[HSE06] Fe1 Rh1 Ta1 (space group P63/mmc): density of states within about 0.2 eV of the Fermi level = 0.255 states/eV per atom, shear modulus (Hill average) = 131.8 GPa, Young's modulus (Hill average) = 341.1 GPa, elastic constant C11 = 517.5 GPa, elastic constant C12 = 212.9 GPa, elastic constant C13 = 118.9 GPa
[r²SCAN] Cr1 Ti5 (space group P-1): density of states within about 0.2 eV of the Fermi level = 1.109 states/eV per atom
[PBEsol] Ag1 Hf1 Ti1 (space group P4/nmm): density of states within about 0.2 eV of the Fermi level = 0.487 states/eV per atom, shear modulus (Hill average) = 52.11 GPa, Young's modulus (Hill average) = 137.2 GPa, elastic constant C11 = 196.7 GPa, elastic constant C12 = 67.63 GPa, elastic constant C13 = 108.8 GPa
[LDA] anti-CdCl2-type Y2C, +1.5% shear strain between [11-20] and [1-100]: density of states within about 0.2 eV of the Fermi level = 0.960 states/eV per atom, mean Fermi velocity = 2.202 10⁵ m/s
[rev-vdW-DF2] Rh1 Ta2 Zr2 (space group I4/mmm): density of states within about 0.2 eV of the Fermi level = 0.989 states/eV per atom
[GAM] Ba1 Y1 (space group P-6m2): density of states within about 0.2 eV of the Fermi level = 2.085 states/eV per atom, mean Fermi velocity = 1.770 10⁵ m/s, Drude plasma energy (mean over directions) = 2.426 eV, Drude plasma energy (in the basal plane) = 2.485 eV, Drude plasma energy (along c) = 2.304 eV, resistivity times mean free path, ρλ (mean over directions) = 18.56 10⁻¹⁶ Ω m²
[PBEsol+SOC] ordered In0.5Ga0.5Sb (space group Pmm2): density of states within about 0.2 eV of the Fermi level = 0.384 states/eV per atom
[LDA] Ag2 Si1 (space group Immm): density of states within about 0.2 eV of the Fermi level = 0.277 states/eV per atom, mean Fermi velocity = 9.192 10⁵ m/s
[HSE06] Hf4InB2P (space group P-6m2): density of states within about 0.2 eV of the Fermi level = 0.378 states/eV per atom
[optB88-vdW] RuPt (space group P4/mmm): density of states within about 0.2 eV of the Fermi level = 1.454 states/eV per atom, mean Fermi velocity = 4.527 10⁵ m/s
[mBEEF] Al2 Lu1 Mg1 Pt2 (space group P-3m1): density of states within about 0.2 eV of the Fermi level = 0.412 states/eV per atom
[MS-PBEl] Cu2 Hg1 Se3 Sn1 Te1 (space group Cm), -1% biaxial strain in the (010) plane: density of states within about 0.2 eV of the Fermi level = 0.077 states/eV per atom
[PBEsol] Al1 Ca3 In2 (space group Cmmm): density of states within about 0.2 eV of the Fermi level = 0.433 states/eV per atom, shear modulus (Hill average) = 22.23 GPa, Young's modulus (Hill average) = 56.09 GPa, Drude plasma energy (mean over directions) = 5.897 eV, resistivity times mean free path, ρλ (mean over directions) = 12.55 10⁻¹⁶ Ω m², Poisson's ratio (Hill average) = 0.262
[HISS] Ca2LaSc (space group P4mm), on the lattice of Ca2LaY: density of states within about 0.2 eV of the Fermi level = 0.794 states/eV per atom, mean Fermi velocity = 1.481 10⁵ m/s
[HISS] Fe1 Ga2 Si1 (space group P63/mmc), -2.4% biaxial strain in the (0001) plane: density of states within about 0.2 eV of the Fermi level = 0.249 states/eV per atom, energy relative to the unstrained cell = 23.26 meV/atom, mean in-plane stress, positive in tension = -12.53 GPa
[r²SCAN] B2 Mo1 Re1 (space group Amm2): density of states within about 0.2 eV of the Fermi level = 0.424 states/eV per atom, mean Fermi velocity = 6.349 10⁵ m/s
[PBEsol] In2 S1 (space group Cmcm), -1.5% biaxial strain in the (001) plane: density of states within about 0.2 eV of the Fermi level = 0.243 states/eV per atom, mean in-plane stress, positive in tension = -2.195 GPa
[HSE06] B2 Mo1 (space group Pmmn): density of states within about 0.2 eV of the Fermi level = 0.168 states/eV per atom, shear modulus (Hill average) = 241.1 GPa, Young's modulus (Hill average) = 574.5 GPa, Poisson's ratio (Hill average) = 0.192, longitudinal speed of sound in a polycrystal = 9.537 km/s, transverse speed of sound in a polycrystal = 5.890 km/s [measured: B2 Mo1 (phase not stated): Young's modulus 569 GPa]
[rVV10] Ag1 Au1 Mg1 Ti1 (space group F-43m): density of states within about 0.2 eV of the Fermi level = 0.639 states/eV per atom, mean Fermi velocity = 3.563 10⁵ m/s, shear modulus (Hill average) = 37.33 GPa, Young's modulus (Hill average) = 99.93 GPa, elastic constant C11 = 124.8 GPa, elastic constant C12 = 92.26 GPa
[SCAN] ordered Rb0.5Na0.5TlSi (space group P4mm) (remark: doubtful): density of states within about 0.2 eV of the Fermi level = 0.234 states/eV per atom
[r²SCAN] Mg3Cu3Ge (space group R-3m): density of states within about 0.2 eV of the Fermi level = 0.315 states/eV per atom
[LDA] W (space group Pm-3n) (remark: doubtful): density of states within about 0.2 eV of the Fermi level = 0.481 states/eV per atom
[PBEsol] L12 TiRh3, -3% uniaxial strain along [111]: density of states within about 0.2 eV of the Fermi level = 0.892 states/eV per atom, mean Fermi velocity = 4.165 10⁵ m/s, energy relative to the unstrained cell = 18.89 meV/atom, uniaxial stress, positive in tension = -14.91 GPa
[MS-PBEl] Mo1 Nb1 W1 (space group P3m1): density of states within about 0.2 eV of the Fermi level = 0.480 states/eV per atom, mean Fermi velocity = 7.735 10⁵ m/s